| Compound | Symmetry | Case | Theory | Result |
|---|---|---|---|---|
| NbO8Si2Y | I-4, No. 82 | (001) in-plane biaxial strain of -3.6%, no out-of-plane cell relaxation | SevenNet-l3i5 (machine-learned potential) | energy relative to the unstrained cell 46.05 meV/atom; mean in-plane stress, positive in tension -21.33 GPa |
| lead tin selenide Pb4SnSe5 | I4/mmm, No. 139 | uniaxially strained by -0.8% along [001] | GFN1-xTB (tight binding) | energy relative to the unstrained cell 1.476 meV/atom; uniaxial stress, positive in tension -2.387 GPa |
| ClGePSn | - | 2D sheet, biaxial strain ε∥ = +0.75% | PET-MAD-S 1.6 (machine-learned potential) | energy relative to the unstrained cell 0.538 meV/atom; mean in-plane stress, positive in tension 0.471 N/m |
| S | P3121, No. 152 | (11-20) in-plane biaxial strain of +2.4%, no out-of-plane cell relaxation | r2SCAN+D4 | energy relative to the unstrained cell 6.998 meV/atom; mean in-plane stress, positive in tension 1.773 GPa |